First-principles data

When an O atom (bonded to 2 In and 2 Zn; 3.37 Å from the defect) at interstitial H (charge +1; as a hydroxyl; nearest metals Zn at 2.4 Å, Zn at 2.5 Å, Zn at 2.5 Å, In at 2.6 Å and In at 2.7 Å) in non-crystalline In–Ga–Zn oxide with [In]:[Ga]:[Zn] = 5:1:3 is calculated with LAK on r2SCAN geometries (remark: such values missed their lab check; a learned potential made the glass; the structure isn't a minimum in HSE06; includes a lasting rearrangement of the glass; the sign means little, as η is near 1), the ¹⁷O quadrupolar coupling constant C_Q is -1.92 MHz. We ran r2SCAN meta-GGA on the S_{i} defect in rutile stannic oxide (minimum-energy geometry along the jump path) (remark: a rival form or path lies close; not checked against measurements) and found that its lowest eigenvalue of the elastic dipole tensor in charge state +2, with the Fermi level at the VBM (positive for lattice expansion) is 17.1 eV, its elastic dipole P_mid (intermediate eigenvalue, positive for outward expansion of the crystal), charge +2, E_F = VBM is 21.6 eV and its largest elastic dipole eigenvalue at charge +2, Fermi energy at the valence-band maximum (positive if the lattice expands) is 28.5 eV. When the P_{Ga} defect in zinc-blende gallium(III) phosphide (total magnetic moment 0 μB for q = +2 and 1 μB for q = +1) is calculated with r2SCAN meta-GGA (remark: such values missed their lab check), the relaxation energy in charge state +2, from the equilibrium geometry of charge state +1 is 0.43 eV, the Huang–Rhys factor on the q = +2 potential energy surface, starting from the q = +1 structure is 16, the effective vibrational quantum ħΩ at charge +2 along the generalized coordinate Q between charge states +2 and +1 is 26 meV, the relaxation energy in charge state +1, from the equilibrium geometry of charge state +2 is 0.27 eV, the Huang–Rhys factor on the q = +1 potential energy surface, starting from the q = +2 structure is 14 and the effective vibrational quantum ħΩ at charge +1 along the generalized coordinate Q between charge states +2 and +1 is 19 meV. We ran r2SCAN meta-GGA on an O atom (bonded to 2 In and 1 Ga; 2.56 Å from the defect) at an O vacancy (charge +2; the missing O was bonded to 1 In, 2 Ga and 1 Zn; nearest metals Zn at 2.4 Å, Ga at 2.5 Å, In at 2.8 Å, Ga at 2.9 Å and Ga at 3.5 Å) in non-crystalline In–Ga–Zn oxide with [In]:[Ga]:[Zn] = 3:2:1 (remark: not checked against measurements; a learned potential made the glass; without the cell's charged background, about 0.2 eV higher per unit of positive charge; with the core hole its sign may differ) and found that its O 1s binding energy shift in the initial-state approximation, relative to the O mean in the pristine film is 0.35 eV and its initial-state oxygen 1s core-electron binding energy minus that of the same atom without the defect is 0.46 eV. We ran HSE06 ΔSCF on r2SCAN+rVV10 geometries on an O atom (bonded to Ru, and to Zn of the surface) of intact adsorbed RuO4 on ZnO(10-10) (wurtzite), fluorinated, 11.9 F per square nanometre (adsorbate coverage of 0.75 per nm²) (remark: not checked against measurements; the surface is metastable, as it has a lower form; less sure, as electrons probably drifted into a level that the hole pulls down) and found that its O 1s BE shift (reference: O attached to Ru in RuO4 vapor) is -0.89 eV. We ran r2SCAN meta-GGA on zirconium dioxide (ZrO2) (Pca21, orthorhombic) (polar orthorhombic, axes b < c < a, uniaxial tension along [100], other stresses relaxed) and found that its length of the most stretched Zr–O bond at 5.3% tensile strain is 2.516 angstrom, its length of the most stretched Zr–O bond at 5.6% tensile strain is 2.555 angstrom, its length of the most stretched Zr–O bond at 6.2% tensile strain is 3.108 angstrom and its length of the most stretched Zr–O bond at 7.5% tensile strain is 3.178 angstrom. We ran HSE06 ΔSCF on r2SCAN+rVV10 geometries on a surface Si atom (bonded to 3 N, and to F of the adsorbate; 0.2 Å below the adsorbate-free surface's top heavy atom; one of 2 alike) beside reacted F2 (split into 2 × F (on Si)) on bare β-Si3N4(0001) (coverage 0.67 per nm²) (remark: its lab check passed, but had no case like this; the surface is metastable, as it has a lower form; other products may be lower) and found that its BE(Si 2p3/2) relative to E_vac of the surface prior to adsorption (single-line experimental calibration) is 107.28 eV and its binding energy offset of the silicon 2p3/2 photoemission peak from the substrate's own peak is 0.47 eV. We ran r2SCAN meta-GGA on an O atom (bonded to 1 In and 3 Zn; 2.90 Å from the defect) at an O vacancy with one H 3.5 Å away (charge -1; as H on metal; the missing O was bonded to 1 In and 3 Zn; the metals nearest to the vacant site are In at 1.6 Å, Zn at 1.9 Å, Zn at 2.6 Å, Zn at 2.6 Å and Zn at 3.0 Å) in a-In-Zn-O (cation ratio In:Zn = 1:5) (remark: such values missed their lab check; a learned potential made the glass; metals trap two of the electrons, and in HSE06 such forms are almost never as stable as charge +1; includes a lasting rearrangement of the glass) and found that its ¹⁷O quadrupolar coupling constant C_Q is 2.49 MHz and its electric-field-gradient (EFG) asymmetry η is 0.69. We ran rev-vdW-DF2 on the reaction Ir(EtCp)(chd)* + O* → Ir(cyclo[C(CHCH3)CHCHCHCH])(chd)* + OH* on Ir(211) precovered with 7.7 O per nm² (1.82 nm² cell, chd: 1,3-cyclohexadiene) (remark: this method missed its lab check on clean surfaces' barriers; an adsorbate's ring lies on the surface, and has nearly left its metal) and found that its E_TS − E_IS, with the reactants adsorbed separately as the initial state is 1.52 eV. We ran transition-state theory on r2SCAN+rVV10 on a single S adatom on the W(110) surface (remark: this method missed its lab check on barriers) and found that its rate constant k_hop(25 °C) per path, easiest direction is 0.41 s⁻¹, its rate constant k_hop(100 °C) per path, easiest direction is 140 s⁻¹, its rate constant k_hop(250 °C) per path, easiest direction is 110000 s⁻¹ and its rate constant k_hop(400 °C) per path, easiest direction is 4.3e+06 s⁻¹. We ran DFT (PBEsol) on Cr/Cu(111) (single adatom, B step, triangular microfacet) (remark: the same calculation in r2SCAN+rVV10 missed its lab check on barriers) and found that its hop barrier on the terrace at the top of the step is 0.025 eV, its barrier to adatom hopping along the ascending step edge, on the lower terrace side is 0.224 eV, its energy barrier for an adatom at the upper step edge to hop down to the lower terrace is 0.582 eV, its Ehrlich–Schwoebel barrier for hopping (step-descent saddle energy minus terrace saddle energy) is 0.575 eV, its interlayer diffusion barrier by the exchange (push-out) mechanism, from the upper step edge is 0.229 eV and its saddle-point energy for step descent by exchange relative to the terrace-diffusion saddle point is 0.223 eV. We ran r2SCAN meta-GGA on an O atom (bonded to 3 Ga; 2.55 Å from the defect) at an O vacancy holding one H (charge -1; as H on metal; the missing O was bonded to 3 Ga; nearest metals Ga at 1.5 Å, Ga at 1.8 Å, Ga at 2.2 Å, Ga at 3.3 Å and Ga at 3.4 Å) in Ga2O3 (amorphous) (remark: such values missed their lab check; a learned potential made the glass; metals trap two of the electrons) and found that its ¹⁷O quadrupolar coupling constant C_Q is 4.47 MHz and its electric-field-gradient (EFG) asymmetry η is 0.66.